Simulation summary

[r2SCAN+rVV10 with HSE06 band edges] Fm-3m BaF2(110) on P2/c InNbO4(110): valence offset (film less substrate) = -1.97 eV, conduction offset (film less substrate) = 2.00 eV
[r²SCAN] stack with a mixed oxide of boron (50%) and beryllium (50%) between amorphous SiO2 and amorphous HfO2 (remark: a learned potential made the glass): added thickness = 1.63 Å, energy per cation from its crystalline oxide = 0.317 eV
[r2SCAN+rVV10 with HSE06 band edges] R-3m RbHoS2(11-20) on I4/mmm Bi2O2Se(101) (remark: 4f levels left out): valence offset (film less substrate) = 0.242 eV, conduction offset (film less substrate) = 2.45 eV
[r2SCAN+rVV10] orthorhombic NiSb2(101)/tetragonal ZnSb2O6(100) junction: shortest distance across = 1.96 Å, interface dipole = -1.65 eV
[r2SCAN with HSE06 band edges] Al on BAs(001) (remark: this method failed a lab check: a barrier's change between two contacts on one III–V crystal; this method failed a lab check: a barrier's change between two nitrides or other such compounds on Si or Ge): electron barrier = 1.27 eV, hole barrier = 0.493 eV
[r2SCAN+rVV10 with HSE06 band edges] orthorhombic Ir2Si(010)/rhombohedral B(01-12) (remark: this method failed a lab check: a barrier's change between two metals on one substrate): electron barrier = 1.63 eV, hole barrier = 0.428 eV
[r2SCAN+rVV10 with HSE06 band edges] Fe(110)/Hf-terminated SrHfO3(101) (orthorhombic perovskite structure) interface: electron barrier = 2.48 eV
[r2SCAN+rVV10 with HSE06 band edges] P63mc CdSe(11-20) on P3121 Te(10-10): valence offset (film less substrate) = -1.28 eV, conduction offset (film less substrate) = -0.238 eV
[r²SCAN] Ni4RhBe4Si (P4/m): density = 6.99 g/cm³, energy above competing phases = 27 meV/atom, cohesive energy = 4.91 eV/atom, states at Fermi level = 0.36 per eV per atom
[r2SCAN+rVV10] hexagonal Cd(0001)/cubic Cu(111) junction: work of separation = 1.95 J/m², shortest distance across = 2.67 Å, contact potential = -1.03 eV
[r2SCAN+rVV10] I41/a SrWO4(001) on I41/amd TiO2(112): work of separation = 1.31 J/m², shortest distance across = 2.19 Å, interface dipole = -1.26 eV
[r2SCAN+rVV10 with HSE06 band edges] P63mc GaN(10-10) on R-3c Ga2O3(01-12), fit 3: valence offset (film less substrate) = 1.63 eV, conduction offset (film less substrate) = 0.200 eV [lab value: the interface of GaN with Ga2O3: valence band offset = 0.9 eV (GaN's edge is the higher, anodic oxidation, P-F plot), conduction band offset = 0.1 eV (Ga2O3's edge is the higher, polycrystalline Ga2O3, by oxidation, XPS Kraut method)]
[r2SCAN+rVV10] cubic SrO(100)/cubic Y2Ti2O7(100) junction: work of separation = 0.715 J/m², shortest distance across = 2.20 Å, interface dipole = -1.51 eV
[r2SCAN+rVV10] SiO2(001) [P4_12_12]/orthorhombic SrGd2O4(001) junction, lattice match 2: work of separation = 2.50 J/m², shortest distance across = 1.62 Å, interface dipole = 3.08 eV
[r²SCAN] Si(110)–La interface: interface energy = -1.72 J/m²
[r2SCAN+rVV10] monoclinic Lu2Si2O7(110)/orthorhombic RbO(011) junction: work of separation = 0.590 J/m², shortest distance across = 2.05 Å, interface dipole = 2.72 eV